crystal & space group & method & remark & bulk modulus K [GPa] \\
\hline
Cu5CoPt2Ni6 & Cm & EAM (force field) & - & 162 \\
Ge$_{2}$SeO$_{3}$ & P2$_{1}$ & MACE-MPA-0 (machine-learned potential) & - & 23 \\
V$_{2}$InAlO$_{8}$ & C2/m & PBEsol & - & 97 \\
LaPtPdGa2 & P4/nmm & PET-OMat-S (machine-learned potential) & - & 105 \\
Cd$_{3}$Se$_{2}$S & F222 & PBEsol & doubtful: it relaxed to a cell whose proportions differ from the given one's by over 8% & 55 \\
ZnZr$_{5}$ & P4/mmm & PBEsol & - & 100 \\
Ca2CuGe2 & C2/m & PBEsol & - & 62 \\
AlRu$_{2}$LaO$_{6}$ & Pmn2$_{1}$ & PBEsol & - & 219 \\
NiCuLaGe$_{2}$ & P4/nmm & MACE-MPA-0 (machine-learned potential) & - & 91 \\
SnLa$_{2}$O$_{5}$ & Pbam & HISS & - & 171 \\
Rh$_{3}$IrBa$_{4}$Sb$_{4}$F$_{4}$ & I$\bar{4}$2m & PET-MAD-S 1.6 (machine-learned potential) & - & 54 \\
Sr4CuAg3Zn2 & Cm & PBEsol & - & 34 \\
Pt$_{2}$CoW & Cmcm & MACE-MPA-0 (machine-learned potential) & - & 293 \\
MnPd4Al5 & P4/mmm & SevenNet-0 (machine-learned potential) & - & 135 \\
Ag$_{3}$AuCu & C2/c & EAM (force field) & - & 124 \\
Sn$_{4}$Fe & P4/mcc & MACE-MPA-0 (machine-learned potential) & - & 40 \\